First-principles data

Sc on Al's site next to Ti on Al's site in wurtzite AlN (P63mc) (charge -1, spin 1, about Cs symmetry, nucleus: Al with 4 N at 1.85 to 1.92 Å, 3.27 Å from the atom with the most spin, mean of 2 alike) was studied in HSE06 (remark: the isotropic part lacks core polarization), where its isotropic ²⁷Al hyperfine coupling a equals 2.79 MHz and its axial ²⁷Al hyperfine coupling b (A∥ = a + 2b) equals 0.34 MHz.